Calculated properties

gaseous TiCl3(hmds), name: (bis(trimethylsilyl)amido)trichlorotitanium / G0W0@ωB97X-D3(BJ)//ωB97X-D3(BJ) (remark: not checked against measurements) / binding energy of occupied level 1 (counted from the highest, with levels of like energy grouped): 9.9 eV / binding energy of occupied level 2 (counted from the highest, with levels of like energy grouped): 11.0 eV / binding energy of occupied level 3 (counted from the highest, with levels of like energy grouped): 11.1 eV / binding energy of occupied level 4 (counted from the highest, with levels of like energy grouped): 11.3 eV / binding energy of occupied level 5 (counted from the highest, with levels of like energy grouped): 11.4 eV / binding energy of occupied level 6 (counted from the highest, with levels of like energy grouped): 12.0 eV
gaseous SeMe(SMe), name: (methanethiolato)(methyl)selenium / G0W0@ωB97X-D3(BJ)//ωB97X-D3(BJ) / binding energy of occupied level 1 (counted from the highest, with levels of like energy grouped): 8.7 eV / binding energy of occupied level 2 (counted from the highest, with levels of like energy grouped): 9.1 eV / binding energy of occupied level 3 (counted from the highest, with levels of like energy grouped): 11.1 eV / binding energy of occupied level 4 (counted from the highest, with levels of like energy grouped): 12.2 eV / binding energy of occupied level 5 (counted from the highest, with levels of like energy grouped): 13.2 eV / binding energy of occupied level 6 (counted from the highest, with levels of like energy grouped): 14.8 eV
gaseous Zr(MeCp), name: (methylcyclopentadienyl)zirconium / G0W0@ωB97X-D3(BJ)//ωB97X-D3(BJ) (remark: not checked against measurements; a ground state's spin is unsure) / binding energy of occupied level 1 (counted from the highest, with levels of like energy grouped): 5.5 eV / binding energy of occupied level 2 (counted from the highest, with levels of like energy grouped): 5.7 eV / binding energy of occupied level 3 (counted from the highest, with levels of like energy grouped): 8.5 eV / binding energy of occupied level 4 (counted from the highest, with levels of like energy grouped): 8.8 eV / binding energy of occupied level 5 (counted from the highest, with levels of like energy grouped): 9.1 eV / binding energy of occupied level 6 (counted from the highest, with levels of like energy grouped): 12.3 eV
gaseous IrO2Cl2, name: dichlorodioxoiridium / G0W0@ωB97X-D3(BJ)//ωB97X-D3(BJ) (remark: not checked against measurements) / binding energy of occupied level 1 (counted from the highest, with levels of like energy grouped): 10.1 eV / binding energy of occupied level 2 (counted from the highest, with levels of like energy grouped): 10.6 eV / binding energy of occupied level 3 (counted from the highest, with levels of like energy grouped): 11.9 eV / binding energy of occupied level 4 (counted from the highest, with levels of like energy grouped): 12.1 eV / binding energy of occupied level 5 (counted from the highest, with levels of like energy grouped): 12.4 eV / binding energy of occupied level 6 (counted from the highest, with levels of like energy grouped): 12.6 eV
gaseous SiCl3(OMe), name: trichloro(methoxy)silane / G0W0@ωB97X-D3(BJ)//ωB97X-D3(BJ) / binding energy of occupied level 1 (counted from the highest, with levels of like energy grouped): 11.8 eV / binding energy of occupied level 2 (counted from the highest, with levels of like energy grouped): 11.9 eV / binding energy of occupied level 3 (counted from the highest, with levels of like energy grouped): 12.2 eV / binding energy of occupied level 4 (counted from the highest, with levels of like energy grouped): 12.5 eV / binding energy of occupied level 5 (counted from the highest, with levels of like energy grouped): 12.6 eV / binding energy of occupied level 6 (counted from the highest, with levels of like energy grouped): 13.0 eV
gaseous Ir(acac)3, name: tris(acetylacetonato)iridium / G0W0@ωB97X-D3(BJ)//ωB97X-D3(BJ) (remark: not checked against measurements) / binding energy of occupied level 1 (counted from the highest, with levels of like energy grouped): 7.3 eV / binding energy of occupied level 2 (counted from the highest, with levels of like energy grouped): 7.5 eV / binding energy of occupied level 3 (counted from the highest, with levels of like energy grouped): 8.4 eV / binding energy of occupied level 4 (counted from the highest, with levels of like energy grouped): 8.7 eV / binding energy of occupied level 5 (counted from the highest, with levels of like energy grouped): 9.7 eV / binding energy of occupied level 6 (counted from the highest, with levels of like energy grouped): 10.2 eV
gaseous AsH2I, name: iodoarsine / G0W0@ωB97X-D3(BJ)//ωB97X-D3(BJ) / binding energy of occupied level 1 (counted from the highest, with levels of like energy grouped): 9.4 eV / binding energy of occupied level 2 (counted from the highest, with levels of like energy grouped): 9.8 eV / binding energy of occupied level 3 (counted from the highest, with levels of like energy grouped): 11.0 eV / binding energy of occupied level 4 (counted from the highest, with levels of like energy grouped): 12.5 eV / binding energy of occupied level 5 (counted from the highest, with levels of like energy grouped): 13.6 eV / binding energy of occupied level 6 (counted from the highest, with levels of like energy grouped): 19.6 eV
gaseous Pt(OH)(acac), name: (acetylacetonato)(hydroxo)platinum / G0W0@ωB97X-D3(BJ)//ωB97X-D3(BJ) (remark: not checked against measurements) / binding energy of occupied level 1 (counted from the highest, with levels of like energy grouped): 8.3 eV / binding energy of occupied level 2 (counted from the highest, with levels of like energy grouped): 8.7 eV / binding energy of occupied level 3 (counted from the highest, with levels of like energy grouped): 9.1 eV / binding energy of occupied level 4 (counted from the highest, with levels of like energy grouped): 9.9 eV / binding energy of occupied level 5 (counted from the highest, with levels of like energy grouped): 10.6 eV / binding energy of occupied level 6 (counted from the highest, with levels of like energy grouped): 11.3 eV
gaseous PMe2(OtBu), name: (tert-butoxy)dimethylphosphine / G0W0@ωB97X-D3(BJ)//ωB97X-D3(BJ) / binding energy of occupied level 1 (counted from the highest, with levels of like energy grouped): 8.5 eV / binding energy of occupied level 2 (counted from the highest, with levels of like energy grouped): 10.0 eV / binding energy of occupied level 3 (counted from the highest, with levels of like energy grouped): 11.5 eV / binding energy of occupied level 4 (counted from the highest, with levels of like energy grouped): 11.9 eV / binding energy of occupied level 5 (counted from the highest, with levels of like energy grouped): 12.7 eV / binding energy of occupied level 6 (counted from the highest, with levels of like energy grouped): 13.1 eV
gaseous SiMe3(NCO), name: (isocyanato)trimethylsilane / G0W0@ωB97X-D3(BJ)//ωB97X-D3(BJ) / binding energy of occupied level 1 (counted from the highest, with levels of like energy grouped): 10.7 eV / binding energy of occupied level 2 (counted from the highest, with levels of like energy grouped): 11.9 eV / binding energy of occupied level 3 (counted from the highest, with levels of like energy grouped): 13.9 eV / binding energy of occupied level 4 (counted from the highest, with levels of like energy grouped): 13.9 eV / binding energy of occupied level 5 (counted from the highest, with levels of like energy grouped): 14.2 eV / binding energy of occupied level 6 (counted from the highest, with levels of like energy grouped): 14.7 eV
gaseous HfCl3(acac), name: (acetylacetonato)trichlorohafnium / G0W0@ωB97X-D3(BJ)//ωB97X-D3(BJ) (remark: not checked against measurements) / binding energy of occupied level 1 (counted from the highest, with levels of like energy grouped): 10.0 eV / binding energy of occupied level 2 (counted from the highest, with levels of like energy grouped): 10.9 eV / binding energy of occupied level 3 (counted from the highest, with levels of like energy grouped): 11.0 eV / binding energy of occupied level 4 (counted from the highest, with levels of like energy grouped): 11.5 eV / binding energy of occupied level 5 (counted from the highest, with levels of like energy grouped): 11.6 eV / binding energy of occupied level 6 (counted from the highest, with levels of like energy grouped): 12.0 eV
gaseous Y(OH)3, name: trihydroxoyttrium / G0W0@ωB97X-D3(BJ)//ωB97X-D3(BJ) (remark: not checked against measurements) / binding energy of occupied level 1 (counted from the highest, with levels of like energy grouped): 10.7 eV / binding energy of occupied level 2 (counted from the highest, with levels of like energy grouped): 11.1 eV / binding energy of occupied level 3 (counted from the highest, with levels of like energy grouped): 15.2 eV / binding energy of occupied level 4 (counted from the highest, with levels of like energy grouped): 15.9 eV / binding energy of occupied level 5 (counted from the highest, with levels of like energy grouped): 28.5 eV / binding energy of occupied level 6 (counted from the highest, with levels of like energy grouped): 29.3 eV